Calculated properties

BEEF-vdW on rev-vdW-DF2 geometries gives an ordered monolayer of the carboxylic acid C19H38O2 (R-COOH → RCOO* + H*, R = octadecyl, H* on a surface anion) on pristine (110) face of RuO₂ (5.1 molecules per nm², 2 per cell) (remark: not checked against measurements; r2SCAN+rVV10's magnetism here may be an artefact) a substrate work function before coating of 5.78 eV.

harmonic transition-state theory on RPBE//rev-vdW-DF2 gives the reaction TaCp2(NH)* → TaCp2* + NH* on N-terminated ε-TaN(10-11) a 200 °C forward rate constant, log10(k/s⁻¹) of 5.2, a 300 °C forward rate constant, log10(k/s⁻¹) of 6.6, a 400 °C forward rate constant, log10(k/s⁻¹) of 7.6 and a log10 kb (s⁻¹ per site, unit coverages) at 300 °C of 1.0.

r2SCAN-D4//ωB97X-D3(BJ) predicts that the gas-phase dissociative ionization e⁻ + Mo(CO)4(py) → Mo(CO)3(py)⁺ + CO + 2 e⁻ (py: pyridine) (remark: not checked against measurements) has an Eth (thermochemical, 0 K) of 8.72 eV.

ωB97X-D3(BJ) gives the reactant complex of the gas-phase protolysis NiH(tmeda)Cl + H2 → NiH2(tmeda) + HCl (triplet; tmeda: tetramethylethylenediamine) a d(Ni–Cl) for the bond broken by the reaction of 2.24 Å, a Ni-Cl MBO (bond broken on reaction) of 0.74, an interatomic distance for the H–H bond that undergoes cleavage of 0.76 Å, a Mayer bond index of the scissile H–H bond of 0.97, a d(Ni–H) for the bond formed by the reaction of 3.65 Å and a Mayer bond index of the Ni-H bond that the reaction creates of 0.00.

DD-r2SCAN predicts that Mn on Si's site in 3C-SiC (space group F-43m) (net spin 4 μB at charge -1 and 5 μB at charge -2) has a (-/2-) charge transition level above the VBM of 2.28 eV and a (-/2-) charge transition level below the CBM of 0.32 eV.

BEEF-vdW on rev-vdW-DF2 geometries gives an ordered monolayer of the phosphonic acid C7H9O3P (R-PO(OH)2 → RPO3H* + H*, R = benzyl, H* on a surface anion) on bare AlN(10-10) (remark: not checked against measurements; a small difference, which magnifies errors; at one density or more, protons moved, so the layer isn't quite the equation's product) a differential reaction energy per molecule from 2.59 to 3.24 molecules/nm² (negative = favorable) of -6.7 eV.

rev-vdW-DF2//r2SCAN+rVV10 predicts that the reaction O-H* + Zr(NMe2)4 → O-Zr(NMe2)3* + HNMe2 (first ligand exchange) on OH/H-terminated Si(100)-(2×1) (one of each per dimer, all OH on the same side of the dimer row) (1.18 nm² cell) (remark: not checked against measurements) has an initial-state adsorption energy ΔE_ads (negative if energetically favourable) of -1.26 eV.

PBEsol on rescaled r2SCAN geometries gives a B interstitial defect (Bᵢ) in cubic VC (space group Fm3̄m) (under 1 bar each of B2H6 and H2, if no compound forms) (remark: not checked against measurements; run without spin, though r2SCAN would give the crystal moments; beyond the dilute limit, so only a formal value) a base-10 logarithm of the solid solubility of boron at 800 °C in atoms per matrix atom of -1.8.